Computed values

GaSc$_2$Y$_2$N$_5$ (I4/mmm, #139) was studied in PET-OMAD-S (machine-learned potential), where its elastic constant C44 equals 114.0 GPa, its Poisson's ratio (Hill average) equals 0.216, its longitudinal speed of sound in a polycrystal equals 7.835 km/s, its transverse speed of sound in a polycrystal equals 4.716 km/s and its elastic Debye temperature equals 672.9 K.